Simulation summary

DFT-r2SCAN run on Ba2CoGe2O7 (P-421m), neutral H interstitial, 24-atom cell finished: M_tot per cell = 5 μ_B, highest spin magnetic moment among all atomic sites = 2.532 μ_B